| formula | space group | case | theory | remark | result |
|---|---|---|---|---|---|
| amorphous In-Ga-Zn-O (In:Ga:Zn = 2:1:3) | - | O atom (neighbours Ga at 1.81 Å (which has 4 O), Zn at 2.05 Å (4 O), In at 2.16 Å (6 O)), no defects, quench #5 | HSE06 ΔSCF on r²SCAN geometries | not checked against measurements; a learned potential made the glass | core-level O 1s binding-energy shift (relative to its element's mean in the defect-free film) -0.19 eV |
| SiO2 on (11-20) 4H-SiC | - | O atom (bonded to 3 Si at 1.79 to 1.84 Å; 0.3 Å from the defect's centre; 1.0 Å into the 4H-SiC from the interface) at a C vacancy (charge +2; 0.8 Å into the 4H-SiC from the interface) in a stack | PBEsol ΔSCF on HSE06 geometries | atoms' shifts narrowly missed their lab check; one small model of the interface; atoms move off their sites | core-level O 1s binding-energy shift (relative to the same atom without the defect) 2.44 eV; initial-state part of the O 1s shift (relative to the same atom without the defect) 2.66 eV; final-state (screening) part of the O 1s shift (relative to the same atom without the defect) -0.22 eV |
| orthorhombic Hf0.5Zr0.5O2(100)/amorphous SiO2 stack | - | O atom (bonded to 1 Si at 1.62 Å, 1 Hf at 2.10 Å and 1 Zr at 2.42 Å; 3.1 Å from the defect's centre; at the interface) at an O vacancy with added 2 H (charge 0; 0.9 Å into the orthorhombic Hf0.5Zr0.5O2 from the interface) in a stack | r²SCAN ΔSCF on HSE06 geometries | atoms' shifts narrowly missed their lab check; one small model of the interface; the alloy is an ordered stand-in | core-level O 1s binding-energy shift (relative to the mean line inside the orthorhombic Hf0.5Zr0.5O2 without the defect) 0.21 eV |
| amorphous ternary oxide containing indium and gallium in a mole ratio of 3 to 1 | - | O atom (of a hydroxyl; neighbours In at 2.14 Å (which has 6 O), In at 2.16 Å (5 O); H at 0.991 Å; 0.99 Å from the defect) at interstitial H (charge -1; as a hydroxyl; nearest metals Ga at 2.4 Å, In at 2.4 Å, In at 2.5 Å, In at 2.7 Å and In at 3.5 Å) | LAK ΔSCF on r²SCAN geometries | a learned potential made the glass; metals trap two of the electrons, and in HSE06 such forms are almost never as stable as charge +1; includes a lasting rearrangement of the glass; without the cell's charged background, about 0.2 eV higher per unit of positive charge | core-level O 1s binding-energy shift (relative to its element's mean in the defect-free film) 1.21 eV |
| amorphous Al2O3 capacitor with TiN(001) electrodes and 5.2 excess O atoms per nm² | - | O atom (bonded to 1 Ti at 1.85 Å and 2 Al at 1.98 to 2.00 Å; bonded to the added Ti; 3.9 Å into the amorphous Al2O3 from the electrode's outer plane) at Ti on Al's site (2.2 Å into the amorphous Al2O3 from the electrode's outer plane) in a stack | LAK ΔSCF on r²SCAN geometries | atoms' shifts narrowly missed their lab check; one small model of the interface; the stack has a lower, rebuilt form; the shift's zero is unsure by a few tenths of an eV | core-level O 1s binding-energy shift (relative to the mean line 3 to 5.5 Å from the metal in the amorphous Al2O3 without the defect) -0.54 eV |
| amorphous In-Ga-Zn-O (In:Ga:Zn = 1:3:6) | - | O atom (neighbours Zn at 1.88 Å (which has 3 O), Ga at 1.94 Å (4 O), Zn at 2.04 Å (4 O), Zn at 2.22 Å (4 O); 2.75 Å from the defect) at an O vacancy (charge +2; the missing O was bonded to 4 Zn; nearest metals Zn at 2.1 Å, Zn at 2.6 Å, Zn at 2.8 Å, Zn at 2.9 Å and Ga at 3.5 Å) | HSE06 ΔSCF on r²SCAN geometries | not checked against measurements; a learned potential made the glass; without the cell's charged background, about 0.2 eV higher per unit of positive charge | core-level O 1s binding-energy shift (relative to its element's mean in the defect-free film) 0.98 eV |
| bixbyite indium oxide | Ia-3 | (Vac_In + Mo_In) complex, charge 0, on the In site with 6 O at 2.18 Å and the In site with 6 O at 2.13 to 2.23 Å, atom: O with 1 Mo at 1.78 Å and 1 In at 2.29 Å, 1.8 Å from the defect | HSE06 ΔSCF on r²SCAN geometries | such values missed their lab check | core-level O 1s binding-energy shift (relative to the perfect crystal) 1.04 eV |
| amorphous In-Ga-Zn-O (In:Ga:Zn = 1:1:2) | - | O atom (neighbours Ga at 1.81 Å (which has 4 O), Ga at 1.89 Å (4 O), Zn at 1.95 Å (4 O); 3.24 Å from the defect) at an O vacancy with one H 2.4 Å away (charge -1; as H on metal; the missing O was bonded to 1 In, 1 Ga and 2 Zn; the metals nearest to the vacant site are Zn at 1.5 Å, Zn at 1.6 Å, In at 2.0 Å, Ga at 3.0 Å and Ga at 3.6 Å) | HSE06 ΔSCF on r²SCAN geometries | not checked against measurements; a learned potential made the glass; it may ionize in a larger cell; metals trap two of the electrons, and in HSE06 such forms are almost never as stable as charge +1; includes a lasting rearrangement of the glass; without the cell's charged background, about 0.2 eV higher per unit of positive charge | core-level O 1s binding-energy shift (relative to its element's mean in the defect-free film) 0.16 eV |
| amorphous In-Ga-Zn-O (In:Ga:Zn = 1:3:2) | - | O atom (neighbours Ga at 1.88 Å (which has 5 O), Zn at 1.99 Å (4 O), Ga at 2.09 Å (4 O), In at 2.24 Å (6 O); 3.84 Å from the defect) at interstitial H (charge -1; as H on metal; nearest metals Ga at 1.8 Å, In at 1.9 Å, Ga at 3.1 Å, Ga at 3.3 Å and Ga at 3.3 Å) | r²SCAN ΔSCF | not checked against measurements; a learned potential made the glass; usually not the lowest form at this charge; includes a lasting rearrangement of the glass; without the cell's charged background, about 0.2 eV higher per unit of positive charge | core-level O 1s binding-energy shift (relative to its element's mean in the defect-free film) -0.01 eV |
| Si(110) with an overlayer of SiO2 | - | O atom (bonded to 2 Si at 1.60 to 1.72 Å with an angle of 138°; 3.4 Å from the defect's centre; 0.1 Å into the amorphous SiO2 from the interface) at interstitial H (charge -1; 2.6 Å into the Si from the interface) in a stack | HSE06 ΔSCF | atoms' shifts narrowly missed their lab check; one small model of the interface | core-level O 1s binding-energy shift (relative to the same atom without the defect) -1.24 eV |
| amorphous HfO2/amorphous In2O3 heterostructure | - | O atom (bonded to 1 H at 1.01 Å and 3 In at 2.18 to 2.28 Å; bonded to the added H; 3.8 Å into the amorphous In2O3 from the interface) at an In vacancy with added 3 H (charge 0; 3.4 Å into the amorphous In2O3 from the interface) in a stack | r²SCAN ΔSCF on HSE06 geometries | atoms' shifts narrowly missed their lab check; one small model of the interface; includes a wider rearrangement of the stack | core-level O 1s binding-energy shift (relative to the same atom without the defect) 1.76 eV |
| amorphous ternary oxide containing gallium and zinc in a mole ratio of 1 to 1 | - | O atom (neighbours Ga at 1.85 Å (which has 4 O), Ga at 1.86 Å (4 O), Zn at 2.10 Å (3 O); 3.36 Å from the defect) at an O vacancy (charge 0; the missing O was bonded to 2 Ga and 1 Zn; nearest metals Ga at 1.6 Å, Zn at 1.7 Å, Ga at 2.8 Å, Zn at 3.0 Å and Ga at 3.2 Å) | LAK ΔSCF on r²SCAN geometries | not checked against measurements; a learned potential made the glass | core-level O 1s binding-energy shift (relative to its element's mean in the defect-free film) -0.44 eV |
| amorphous ternary oxide containing gallium and zinc in a mole ratio of 2 to 1 | - | O atom (neighbours Ga at 1.79 Å (which has 4 O), Ga at 1.82 Å (5 O); 3.53 Å from the defect) at an O vacancy with one H 3.0 Å away (charge -1; as H on metal; the missing O was bonded to 2 Ga and 2 Zn; the metals nearest to the vacant site are Ga at 1.1 Å, Ga at 1.7 Å, Zn at 2.5 Å, Ga at 3.2 Å and Zn at 3.4 Å) | LAK ΔSCF on r²SCAN geometries | not checked against measurements; a learned potential made the glass; metals trap two of the electrons; includes a lasting rearrangement of the glass; without the cell's charged background, about 0.2 eV higher per unit of positive charge | core-level O 1s binding-energy shift (relative to its element's mean in the defect-free film) -0.97 eV |
| amorphous In-Ga-Zn oxide (In:Ga:Zn = 3:2:1) | - | O atom (neighbours Ga at 1.86 Å (which has 4 O), Ga at 1.98 Å (5 O), In at 2.18 Å (6 O), In at 2.26 Å (5 O); 3.97 Å from the defect) at an O vacancy (charge 0; the missing O was bonded to 2 In and 1 Ga; nearest metals In at 1.7 Å, In at 1.9 Å, Ga at 2.6 Å, Ga at 3.1 Å and Ga at 3.4 Å) | LAK ΔSCF on r²SCAN geometries | not checked against measurements; a learned potential made the glass | core-level O 1s binding-energy shift (relative to its element's mean in the defect-free film) 0.04 eV |
| amorphous HfO2/amorphous Al2O3 heterostructure | - | O atom (bonded to 2 Hf at 1.93 to 1.96 Å with an angle of 151°; 4.8 Å from the defect's centre; 4.7 Å into the amorphous HfO2 from the interface) at an O vacancy (charge 0; 0.5 Å into the amorphous HfO2 from the interface) in a stack | PBEsol ΔSCF on HSE06 geometries | atoms' shifts narrowly missed their lab check; one small model of the interface | core-level O 1s binding-energy shift (relative to the same atom without the defect) 0.13 eV; initial-state part of the O 1s shift (relative to the same atom without the defect) 0.10 eV; final-state (screening) part of the O 1s shift (relative to the same atom without the defect) 0.03 eV |
| bare GaAs(110) | - | O atom (bonded to 2 H, and to Ga of the surface) of intact adsorbed H2O, coverage 0.74 per nm² | r²SCAN ΔSCF on r²SCAN+rVV10 geometries | not checked against measurements | core-level O 1s binding-energy shift (relative to O bonded to 2 H in gaseous H2O) -1.31 eV; initial-state part of the O 1s shift (relative to O bonded to 2 H in gaseous H2O) 2.18 eV; final-state (screening) part of the O 1s shift (relative to O bonded to 2 H in gaseous H2O) -3.49 eV |
| amorphous InGaZnO4 (cooled at 270 K/ps) | - | O atom (neighbours Ga at 1.84 Å (which has 4 O), Zn at 1.99 Å (4 O), Zn at 2.04 Å (4 O); 1.84 Å from the defect) at an O vacancy with one H 4.0 Å away (charge +1; as H on metal; the missing O was bonded to 1 In and 2 Zn; the metals nearest to the vacant site are Zn at 1.8 Å, In at 2.2 Å, Zn at 2.3 Å, In at 2.8 Å and Ga at 3.1 Å) | r²SCAN ΔSCF | not checked against measurements; a learned potential made the glass; includes a lasting rearrangement of the glass; without the cell's charged background, about 0.2 eV higher per unit of positive charge | core-level O 1s binding-energy shift (relative to its element's mean in the defect-free film) 0.03 eV |
| clean W(110) | - | O atom (in C8H10O2Ru; bonded to C, and to W of the surface) of the adsorbed product of the step Ru(dmbd)(CO)3 → Ru(dmbd)(CO)2* + CO* (dmbd = 2,3-dimethylbutadiene), adsorbed at an areal density of 0.88/nm² | r²SCAN ΔSCF on r²SCAN+rVV10 geometries | not checked against measurements; the product may have lower forms | core-level O 1s binding-energy shift (relative to O bonded to C in gaseous Ru(dmbd)(CO)3, after adding the adsorbate-free surface's work function) -3.59 eV; initial-state part of the O 1s shift (relative to O bonded to C in gaseous Ru(dmbd)(CO)3, after adding the adsorbate-free surface's work function) -0.45 eV; final-state (screening) part of the O 1s shift (relative to O bonded to C in gaseous Ru(dmbd)(CO)3, after adding the adsorbate-free surface's work function) -3.14 eV |
| amorphous Al2O3 on monolayer WSe2 | - | O atom (bonded to 2 Al at 1.74 to 1.84 Å with an angle of 106°; 0.0 Å from the defect's centre; 1.4 Å into the amorphous Al2O3 from the interface) at an O dangling bond (backed by one Al) (charge -1; 1.4 Å into the amorphous Al2O3 from the interface) in a stack | r²SCAN ΔSCF on HSE06+D3(BJ) geometries | atoms' shifts narrowly missed their lab check; one small model of the interface; includes a wider rearrangement of the stack; a bond of the stack has broken | core-level O 1s binding-energy shift (relative to the mean line inside the amorphous Al2O3 without the defect) -2.29 eV |
| amorphous HfO2/amorphous InGa3Zn2O8 heterostructure | - | O atom (bonded to 1 H at 1.00 Å, 1 Ga at 1.88 Å and 1 In at 2.12 Å; bonded to the added H; 2.5 Å into the amorphous InGa3Zn2O8 from the interface) at a Ga vacancy with added 2 H (charge -1; 2.9 Å into the amorphous InGa3Zn2O8 from the interface) in a stack | HSE06 ΔSCF | atoms' shifts narrowly missed their lab check; one small model of the interface; includes a wider rearrangement of the stack | core-level O 1s binding-energy shift (relative to the same atom without the defect) 1.30 eV |
| amorphous HfO2 film on a monolayer of WSe2 | - | O atom (bonded to 3 Hf at 2.04 to 2.16 Å; 3.1 Å from the defect's centre; 6.1 Å into the amorphous HfO2 from the other interface) at an O vacancy (charge 0; 6.4 Å into the amorphous HfO2 from the interface) in a stack | HSE06 ΔSCF on HSE06+D3(BJ) geometries | atoms' shifts narrowly missed their lab check; one small model of the interface | core-level O 1s binding-energy shift (relative to the same atom without the defect) -0.06 eV |
| amorphous Al2O3 between TaN(001) electrodes with 4.8 more O per nm² | - | O atom (bonded to 3 Al at 1.75 to 1.80 Å; 2.6 Å from the defect's centre; 4.3 Å into the amorphous Al2O3 from the electrode's outer plane) at interstitial F (2.0 Å into the amorphous Al2O3 from the electrode's outer plane) in a stack | r²SCAN ΔSCF | atoms' shifts narrowly missed their lab check; one small model of the interface; the stack has a lower, rebuilt form; the shift's zero is unsure by a few tenths of an eV | core-level O 1s binding-energy shift (relative to the mean line 3 to 5.5 Å from the metal in the amorphous Al2O3 without the defect) 0.65 eV |
| amorphous In-Ga-Zn oxide (In:Ga:Zn = 4:2:3) | - | O atom (of a hydroxyl; neighbours In at 2.15 Å (which has 5 O), In at 2.34 Å (6 O), In at 2.52 Å (5 O); H at 0.978 Å; 0.98 Å from the defect) at interstitial H (charge +1; as a hydroxyl; nearest metals In at 2.6 Å, In at 2.7 Å, In at 2.8 Å, In at 2.9 Å and Ga at 3.1 Å) | LAK ΔSCF on r²SCAN geometries | a learned potential made the glass; without the cell's charged background, about 0.2 eV higher per unit of positive charge | core-level O 1s binding-energy shift (relative to its element's mean in the defect-free film) 1.97 eV |
| Al2O3 on GaAs(001) with Ga termination | - | O atom (bonded to 2 Ga at 1.82 to 1.97 Å and 1 Al at 1.84 Å; 1.8 Å from the defect's centre; 0.3 Å into the amorphous Al2O3 from the interface) at a Ga dangling bond (backed by two As and one O) (charge +1; 0.9 Å into the GaAs from the interface) in a stack | HSE06 ΔSCF | atoms' shifts narrowly missed their lab check; one small model of the interface | core-level O 1s binding-energy shift (relative to the mean line inside the amorphous Al2O3 without the defect) -0.37 eV |
| hydroxylated (001) surface of anatase TiO2 with 4.7 terminal OH groups per nm² | - | O atom (in C6H15O3Ti; bonded to C and Ti, and to Ti of the surface) of the adsorbed product of the step O-Ti(OiPr)3* + H2O → O-Ti(OH)(OiPr)2* + iPrOH (earlier: Ti(OiPr)4 binds at O-H and loses OiPr as iPrOH), adsorbed at an areal density of 0.78/nm² | HSE06 ΔSCF on r²SCAN+rVV10 geometries | not checked against measurements; the real surface's full reconstruction is left out; the product may have lower forms | core-level O 1s binding-energy shift (relative to O bonded to C and Ti in gaseous Ti(OiPr)4) 0.49 eV |
| amorphous Al2O3/amorphous In3GaZn2O8 heterostructure | - | O atom (bonded to 1 H at 1.00 Å, 1 Zn at 1.97 Å, 1 Ga at 2.02 Å and 1 In at 2.35 Å; bonded to the added H; 1.6 Å into the amorphous In3GaZn2O8 from the interface) at an O vacancy with added H (charge +3; 0.9 Å into the amorphous In3GaZn2O8 from the interface) in a stack | PBEsol ΔSCF on HSE06 geometries | atoms' shifts narrowly missed their lab check; one small model of the interface; includes a wider rearrangement of the stack; atoms move off their sites; the passivant doesn't stay bonded at the defect | core-level O 1s binding-energy shift (relative to the mean line inside the amorphous In3GaZn2O8 without the defect) 1.92 eV; initial-state part of the O 1s shift (relative to the mean line inside the amorphous In3GaZn2O8 without the defect) 1.19 eV; final-state (screening) part of the O 1s shift (relative to the mean line inside the amorphous In3GaZn2O8 without the defect) 0.73 eV |
| HfO2/SiO2 on Si(001) | - | O atom (bonded to 2 Hf at 1.95 to 2.06 Å with an angle of 107°; 2.0 Å from the defect's centre; 3.1 Å into the amorphous HfO2 from the SiO2/HfO2 interface nearest the channel's upper face) at an O vacancy (charge +2; 4.5 Å into the amorphous HfO2 from the SiO2/HfO2 interface nearest the channel's upper face) in a stack | r²SCAN ΔSCF on HSE06 geometries | atoms' shifts narrowly missed their lab check; one small model of the interface; includes a wider rearrangement of the stack; a final state kept from drawing electrons into an empty level; includes this model's interface dipole | core-level O 1s binding-energy shift (relative to the mean line inside the amorphous SiO2 on the channel's upper face without the defect) -2.16 eV |
| amorphous ternary oxide containing gallium and zinc in a mole ratio of 5 to 1 | - | O atom (of a hydroxyl; neighbours Ga at 1.88 Å (which has 5 O), Ga at 2.09 Å (5 O); H at 0.990 Å; 0.99 Å from the defect) at interstitial H (charge -1; as a hydroxyl; nearest metals Zn at 2.3 Å, Ga at 2.3 Å, Ga at 2.4 Å, Ga at 2.7 Å and Ga at 3.0 Å) | HSE06 ΔSCF on r²SCAN geometries | a learned potential made the glass; metals trap two of the electrons; includes a lasting rearrangement of the glass; without the cell's charged background, about 0.2 eV higher per unit of positive charge | core-level O 1s binding-energy shift (relative to its element's mean in the defect-free film) 1.07 eV |
| bare GaN(10-10) surface | - | O atom (bonded to C, and to Ga of the surface) of intact adsorbed Mo(CO)6, adsorbed at an areal density of 1.01/nm² | r²SCAN ΔSCF on r²SCAN+rVV10 geometries | not checked against measurements | core-level O 1s binding-energy shift (relative to O bonded to C in gaseous hexacarbonylmolybdenum) -2.90 eV; initial-state part of the O 1s shift (relative to O bonded to C in gaseous hexacarbonylmolybdenum) -1.32 eV; final-state (screening) part of the O 1s shift (relative to O bonded to C in gaseous hexacarbonylmolybdenum) -1.58 eV |
| amorphous In-Ga-Zn-O (In:Ga:Zn = 1:4:1) | - | O atom (neighbours Ga at 1.87 Å (which has 4 O), Ga at 1.89 Å (5 O), Ga at 2.14 Å (6 O)), no defects, quench #6 | HSE06 ΔSCF on r²SCAN geometries | not checked against measurements; a learned potential made the glass | core-level O 1s binding-energy shift (relative to its element's mean in the defect-free film) -0.48 eV |
| amorphous ternary oxide containing indium and zinc in a mole ratio of 2 to 1 | - | hydroxyl's O at interstitial H (charge -1; with two electrons trapped on metals) | HSE06 ΔSCF on r²SCAN geometries | a learned potential made the glass; without the cell's charged background, about 0.2 eV higher per unit of positive charge; most sites may ionize in a larger cell; some sites aren't minima in HSE06; most sites include a lasting rearrangement of the glass; most sites are probably less stable than at charge +1 | core-level O 1s binding-energy shift (relative to its element's mean in the defect-free film, mean over the 3 sites where it's bonded to 1 In and 1 Zn) 0.83 eV; core-level O 1s binding-energy shift (relative to its element's mean in the defect-free film, mean over the 9 sites where it's bonded to 1 In and 2 Zn) 1.18 eV |
| hydroxylated monoclinic HfO2(-111) surface (2.3 terminal OH/nm², 2.3 bridging OH/nm²) | - | O atom (in H2O2Zr; bonded to H and Zr) of the adsorbed product of the step O-H* + O-Zr(OH)3* → (O)2Zr(OH)2* + H2O (earlier: ZrCl4 binds at O-H and loses Cl as HCl, then H2O replaces the grafted group's Cl with OH, releasing HCl (three times)), adsorbed at an areal density of 0.76/nm² | PBEsol ΔSCF on r²SCAN+rVV10 geometries | not checked against measurements; the product may have lower forms | core-level O 1s binding-energy shift (relative to O bonded to 2 H in gaseous H2O) -2.90 eV |